At the harmonic transition-state theory on RPBE//rev-vdW-DF2 level, the reaction ZrCl4* + SiCl3* → ZrCl3* + SiCl4* on Si-terminated ZrSi2(021) (axes c < a < b) (remark: close to its periodic image, so may depend on the cell's size; a lower path, on which other bonds change too, may exist; further bonds break past the saddle) shows a log10 of the forward rate constant in s⁻¹ (200 °C, per site at unit coverages) of -5.6, a log10 of the forward rate constant in s⁻¹ (300 °C, per site at unit coverages) of -2.4, a log10 of the forward rate constant in s⁻¹ (400 °C, per site at unit coverages) of -0.2 and a log10 of the backward rate constant in s⁻¹ (300 °C, per site at unit coverages) of -0.3.

At the r2SCAN level, TaN (P-62m) (ε phase, (01-10)[0001] shear, other stress components relaxed) shows a strain energy (at 1.4% shear strain) of 1.4 meV/atom, a strain energy (at 3.5% shear strain) of 8.8 meV/atom, a strain energy (at 7% shear strain) of 34.7 meV/atom, a strain energy (at 10.5% shear strain) of 76.4 meV/atom, a strain energy (at 14% shear strain) of 131.6 meV/atom and a strain energy (at 17.5% shear strain) of 197.7 meV/atom.

At the rev-vdW-DF2 level, atomic Cl adsorbed on Ni/Si-terminated NiSi(111) precovered with 1.9 dmap per nm² (1.54 nm² cell, dmap: 1-dimethylamino-2-propoxide) (remark: the layer has a lower arrangement that the search missed) shows a net Bader charge on the adsorbate of -0.76 e, a work function change on adsorption of 0.13 eV and a highest harmonic wavenumber of the adsorbate of 285 cm-1.

At the r2SCAN level, Y grain-boundary diffusion in the Σ = 11 (113)[1-10] symmetric tilt GB of FCC Ir (remark: this method missed its lab check) shows a migration barrier of the pair of substitutional Y and a vacancy on Ir sites (along [1-10]) of 3.57 eV and a migration barrier of the pair of substitutional Y and a vacancy on Ir sites (along [33-2]) of 4.22 eV.

At the HSE06 level, Hg on Ge's site in diamond-cubic Ge (Fd-3m) (in its lowest form at each charge) shows an isotropic principal value of the elastic dipole (positive if it expands the crystal) (charge -2, Fermi level at the valence band top) of 5.7 eV.

According to r2SCAN+rVV10, the system of one H atom and a single unsupported 1H-WS2 sheet without defects (remark: r2SCAN+rVV10 missed the one such barrier measured; bonds of the sheet break open; the atom probably desorbs more easily than it passes) has a barrier to pass through the sheet from where it lands of 1.01 eV.

According to rev-vdW-DF2, an ordered monolayer of the amine C4H11N (R-NH2 → RNH2*, R = butyl) on unmodified RuAl (110) surface (coverage 3.19 molecules nm⁻², 2 per surface cell) (remark: r2SCAN+rVV10's magnetism here may be an artefact) has a number of gauche bonds in the tails of 0 per cell, a mean number of bonds to the surface of 1 per molecule and a mean bond length from the molecule's N to the surface's Ru of 2.25 Å.

At the PBEsol ΔSCF on r2SCAN geometries level, an Al atom (bonded to 4 O at 1.74 to 1.84 Å; 2.0 Å from the defect's centre; 4.0 Å into the amorphous Al2O3 from the electrode's outer plane) at an O vacancy (2.0 Å into the amorphous Al2O3 from the electrode's outer plane) in a stack of amorphous Al2O3 between TaN(001) electrodes with 4.8 more O per nm² (remark: atoms' shifts narrowly missed their lab check; one small model of the interface; the stack has a lower, rebuilt form; includes a wider rearrangement of the stack; the shift's zero is unsure by a few tenths of an eV; the frozen core made Al's shifts 12% off in test molecules) shows a core-level Al 2p binding-energy shift (relative to the mean line 3 to 5.5 Å from the metal in the amorphous Al2O3 without the defect) of 0.01 eV, an initial-state part of the Al 2p shift (relative to the mean line 3 to 5.5 Å from the metal in the amorphous Al2O3 without the defect) of 0.00 eV and a final-state (screening) part of the Al 2p shift (relative to the mean line 3 to 5.5 Å from the metal in the amorphous Al2O3 without the defect) of 0.01 eV.

According to r2SCAN ΔSCF on HSE06 geometries, an O atom (bonded to 3 Hf at 2.00 to 2.21 Å; 1.8 Å from the defect's centre; 1.8 Å into the amorphous HfO2 from the interface) at an O vacancy (charge +2; 1.8 Å into the amorphous HfO2 from the interface) in a stack of amorphous InGaZnO4 with an amorphous HfO2 overlayer (remark: atoms' shifts narrowly missed their lab check; one small model of the interface) has a core-level O 1s binding-energy shift (relative to the mean line inside the amorphous HfO2 without the defect) of 1.01 eV.

According to r2SCAN, an O atom (neighbours Zn at 1.91 Å (which has 4 O), Ga at 1.93 Å (5 O), In at 2.06 Å (5 O); 3.18 Å from the defect) at an O vacancy with one H 2.3 Å away (charge -1; as H on metal; the missing O was bonded to 3 In and 1 Ga; the metals nearest to the vacant site are In at 1.9 Å, In at 1.9 Å, Ga at 2.1 Å, In at 2.6 Å and Ga at 3.6 Å) in a-InGaZnO4 (remark: not checked against measurements; a learned potential made the glass; it may ionize in a larger cell; metals trap two of the electrons, and in HSE06 such forms are almost never as stable as charge +1; without the cell's charged background, about 0.2 eV higher per unit of positive charge; with the core hole its sign may differ) has an initial-state O 1s binding-energy shift (relative to its element's mean in the defect-free film) of -0.46 eV and an initial-state O 1s binding-energy shift (relative to the same atom without the defect) of 0.28 eV.

At the PBEsol + harmonic transition-state theory on rescaled r2SCAN geometries and vibrations level, P interstitial migration in NbAl3 (I4/mmm) (transport along [001], the axis of lowest mobility) (remark: not checked against measurements; most of the impurity would be trapped at vacancies, so a measured diffusivity would be lower) shows a log10 of the diffusivity in m²/s (100 °C) of -16.8, a log10 of the diffusivity in m²/s (400 °C) of -11.8, a log10 of the diffusivity in m²/s (800 °C) of -9.6, an activation energy of diffusion (Arrhenius slope at 400 °C) of 0.81 eV and a log10 of the diffusion prefactor D0 in m²/s (400 °C) of -5.7.

According to TASK, O-deficient site (V_O) with added N close to the a-SiO2/a-InGaZnO4 interface (a-SiO2 side of interface 1, d = 5.6 Å) (remark: one site in one model; a metastable level in HSE06; the same calculation in HSE06 missed its lab check) has a transition level above valence band of amorphous InGaZnO4 (+2/+1) of 0.49 eV and a transition level above valence band of amorphous InGaZnO4 (+1/0) of 0.10 eV.